| formula | symmetry | system | functional | shear modulus [GPa] | Young's modulus [GPa] |
|---|---|---|---|---|---|
| cubic MgMoO₄ | F4̄3m | - | r2SCAN | 11 | 31 |
| trigonal GeAsH | P3m1 | - | r²SCAN+rVV10 | 19 | 45 |
| TiMo2C3 | P63/mmc | - | r2SCAN | 229 | 559 |
| LaTa7O19 | P-6c2 | no spin | r2SCAN | 36.1 | 102 |
| trigonal Mg₁₇HgSi₉ | P31m | - | r2SCAN | 49 | 115 |
| cubic Li₂MgGa | F4̄3m | - | r2SCAN | 26 | 63 |
| monoclinic CsSrAsSe₄ | P2₁ | - | r²SCAN+rVV10 | 9 | 22 |
| BeSiS3 | C2221 | - | r2SCAN | 42 | 102 |
| triclinic Ag₃AuGa₄Te₈ | P1 | - | r²SCAN+rVV10 | 18 | 49 |
| trigonal Li₆BiTe₂ | P3̄m1 | - | r²SCAN+D4 | 7 | 20 |
| triclinic Be₁₁Si₇O₂₂N₂ | P1 | - | r2SCAN | 104 | 265 |
| triclinic Cs₈Hf₅O₂H₂F₃₀ | P1̄ | - | r²SCAN+rVV10 | 14 | 35 |
| tetragonal MnRuAl₃ | P4mm | - | r2SCAN | 101 | 246 |
| rhombohedral Ba₂CeCd₂As₄ | R3̄m | - | r2SCAN | 30 | 76 |
| orthorhombic Cu₅Te₄ | Pmm2 | - | PBEsol | 22 | 57 |
| monoclinic RbFeSiO₄ | P2₁ | - | r²SCAN+U+rVV10 | 22 | 55 |